Simulation summary

[r²SCAN+rVV10] bare Mo(110), reaction C2H5O* → C2H4O + H* at a full inhibitor layer of ethanol (bound by EtOH → C2H5O* + ½ H2; 5.9 per nm²), 1.54 nm² cell: C-H distance at the transition state (a bond that the reaction breaks) = 1.55 Å, lower bound on the transition state's imaginary frequency = 1006 cm-1
[r²SCAN+rVV10] clean Ru(0001) surface, reaction Hf(MeCp)2Me(OMe) → C14H19HfO* + H* (by C-H scission; Hf(MeCp)2Me(OMe) = methoxo(methyl)bis(methylcyclopentadienyl)hafnium), in-plane cell area 1.01 nm² (remark: crowded by its periodic images; other bonds change too): C-H distance at the transition state (a bond that the reaction breaks) = 1.51 Å, lower bound on the transition state's imaginary frequency = 833 cm-1, zero-point correction to the transition-state energy (relative to the separated reactants) = -0.21 eV
[r²SCAN+rVV10] disordered RuO2 on Ru(0001) with an OH density of 3.8 nm⁻² (ruthenium native-oxide model), reaction Ta(NMe2)5 → C10H29N5Ta* + H* (by C-H scission; Ta(NMe2)5 = pentakis(dimethylamido)tantalum), in-plane cell area 1.57 nm² (remark: one patch of a glass that a learned potential made; other bonds change too): C-H distance at the transition state (a bond that the reaction breaks) = 1.64 Å, lower bound on the transition state's imaginary frequency = 421 cm-1
[r²SCAN+rVV10] bare cubic TaN(100), distorted, reaction Ru(dmbd)(CO)3 → C9H9O3Ru* + H* (by C-H scission, on the surface's metal atoms; Ru(dmbd)(CO)3 = tricarbonyl(2,3-dimethylbutadiene)ruthenium), 1.54 nm² cell (remark: a structure isn't fully relaxed; other bonds change too; the ideal slab's distortion is peculiar to this cell): C-H distance at the transition state (a bond that the reaction breaks) = 1.61 Å, lower bound on the transition state's imaginary frequency = 644 cm-1, zero-point correction to the transition-state energy (relative to the separated reactants) = -0.19 eV
[r²SCAN+rVV10] bare Pt(111), reaction MoO2(acac)2 → C10H13MoO6* + H* (by C-H scission; MoO2(acac)2 = bis(acetylacetonato)dioxomolybdenum), 1.67 nm² cell (remark: its electronic state is in doubt): C-H distance at the transition state (a bond that the reaction breaks) = 1.35 Å, lower bound on the transition state's imaginary frequency = 741 cm-1, zero-point correction to the transition-state energy (relative to the separated reactants) = -0.18 eV